Computed values

With r2SCAN+rVV10, we obtain for the etch step (*Si)SiF3 + HF(g) + H2O(g) → *SiH + H2O(g) + SiF4(g) (HF breaking the last Si-Si back bond, with H2O as the proton's relay; once the site has reacted with 2 HF) on Si₀.₅Ge₀.₅(100)-(2×1) with its dimer atoms each bearing one H (at a site where one Si atom starts bonded to F at 1.58, F at 1.59, F at 1.59, Si at 2.33 Å, 1.22 nm² cell) (remark: this method missed its lab check on barriers; one random arrangement of the alloy) an Ea from the adsorbed state of 1.17 eV, an energy of the transition state relative to the isolated reactants of 0.37 eV and a reverse reaction barrier with the products still adsorbed of 2.47 eV.
With r2SCAN+rVV10, we obtain for the etch step F2(g) → F (on a further Si and a further Si) + F (on a further Si), with the surface's Si-Si and Si-Si parted (the first reaction of F2 near the Si-O back bond of (*O)(*Si)(*SiH)SiH; O inserted in one of its back bonds) on Si(100)-(2×1), with one H on each dimer atom (1.18 nm² cell) (remark: this method missed its lab check on barriers; another bond may react more easily; no saddle was found) an energy barrier measured from the path's initial state of 0.00 eV.
With HSE06-D3(BJ)//r2SCAN+rVV10, we obtain for the etch step (*O)Si(CH3)3 + HBr(g) → (*O)SiBr(CH3)2 + CH4(g) (HBr replacing CH3) on α-cristobalite SiO₂(101) with surface densities of 2.4 × 10^14 cm⁻² OSiMe3 and 2.4 × 10^14 cm⁻² OH (1.63 nm² cell) (remark: r2SCAN+rVV10 missed its lab check on barriers) an Ea from the adsorbed state of 1.39 eV, an energy of the transition state relative to the isolated reactants of 1.02 eV, a reverse reaction barrier with the products still adsorbed of 2.36 eV and an overall energy barrier, desorption included (largest energy rise from any state to any later state) of 1.39 eV.
Calculations on the reaction OH* + CF3C2H4SH → C3H4F3S* + H2O on amorphous HfO2 with 6.7 OH per nm² (1.19 nm² cell) with ωB97M-V//r2SCAN+rVV10 (remark: r2SCAN+rVV10 missed its lab check on barriers; one patch of a glass that a learned potential made) yield an activation barrier relative to the adsorbed state of 0.26 eV and an apparent barrier (transition state vs. separated reactants) of -0.91 eV.
Calculations on the reaction HfCl4 → HfCl3* + Cl* (opening one of the surface's Si-N bonds) on a-Si₃N₄ with 4.3 F/nm² and 4.3 NH/nm² (1.16 nm² cell) with rev-vdW-DF2//r2SCAN+rVV10 (remark: r2SCAN+rVV10 missed its lab check on barriers; its edge-sharing tetrahedra may be unusually reactive; one patch of a glass that a learned potential made; the saddle covers only part of the step; the slab has a lower form) yield an activation barrier relative to the adsorbed state of 1.14 eV and an apparent barrier (transition state vs. separated reactants) of 0.35 eV.
With rev-vdW-DF2//r2SCAN+rVV10, we obtain for the reaction EtOH → C2H5O* + H* (by C-H scission; EtOH = ethanol) on bare W(110) (1.13 nm² cell) (remark: r2SCAN+rVV10 missed its lab check on barriers) an activation barrier relative to the adsorbed state of 0.68 eV and an apparent barrier (transition state vs. separated reactants) of -0.28 eV.